DFT results

- 2H-SnS2 in P-3m1, -3.6% biaxial strain in the (0001) plane: revPBE+D3(BJ) calculated E_g^dir 1.933 eV; vs measured: unstrained SnS2 (CdI2 type (C6), P-3m1): smallest direct gap 2.88 eV (direct transition, optical absorption)
- PbMg₅S₃Se₃ in No. 8: LDA calculated band gap 1.99 eV
- HfSSe in P3m1, +1.5% uniaxial strain along [0001]: PBE+D3(BJ) atomic volume 23.2 Å^3/atom
- B2 CoAl in Pm-3m: PBE mean density of states in a window of roughly ±0.2 eV centred on E_F 0.432 states/eV per atom, VRH shear modulus G 109.4 GPa, Young's modulus E in the Hill approximation 272.7 GPa, C11 278.0 GPa, C12 129.2 GPa, C44 141.7 GPa; vs measured: Young's modulus 294 GPa (B2)